Calculated properties

Q: What does ωB97X-D3(BJ) give for the reactant complex of the gas-phase ligand exchange ScCp3 + AlH3 → ScHCp2 + AlH2Cp (spin singlet)?
A: The r_Al–C (bond formed during the reaction) is 2.29 Å and the Mayer bond order of the new Al–C bond made by the reaction is 0.47.

Task: estimate the ωB97X-D3(BJ) result for the pre-reactive complex for the protonolysis reaction Al(CH$_3$)$_3$ + CH$_3$OH → Al(CH$_3$O)(CH$_3$)$_2$ + CH$_4$ in the gas phase (spin singlet).
Answer: d(Al–C) for the bond broken by the reaction 1.97 Å, Al-C Mayer bond order (bond broken by the reaction) 1.03, d(H–O) for the bond broken by the reaction 0.97 Å, H-O Mayer bond order (bond broken by the reaction) 0.94, r_Al–O (bond formed during the reaction) 2.02 Å and Mayer bond order of the new Al–O bond made by the reaction 0.41

Task: estimate the ωB97X-D3(BJ) result for an intermediate of the gas-phase ligand exchange Ni(CH2CHCH2)Cp + AlH(CH3)2 → NiHCp + Al(CH2CHCH2)(CH3)2 (singlet spin state, old bonds retained alongside the new).
Answer: r_Al–C (bond formed during the reaction) 2.02 Å and Mayer bond order of the new Al–C bond made by the reaction 0.88

Q: What does ωB97X-D3(BJ) give for the pre-reactive complex for gas-phase ligand exchange between Pt(CH3)2(CO)2 and AlCl3 to form Pt(CH3)Cl(CO)2 and Al(CH3)Cl2 (spin multiplicity 1)?
A: The r_Al–C (bond formed during the reaction) is 3.09 Å and the Mayer bond order of the new Al–C bond made by the reaction is 0.08.